Calculated properties

1. CaFe2Al2B [P4/mmm]: DFT (r2SCAN) Ca 3d contribution to N(EF) in states per eV per Ca atom 0.40, Fe 3d contribution to N(EF) in states per eV per Fe atom 0.68, Al 3p contribution to N(EF) in states per eV per Al atom 0.28, B 2p contribution to N(EF) in states per eV per B atom 0.13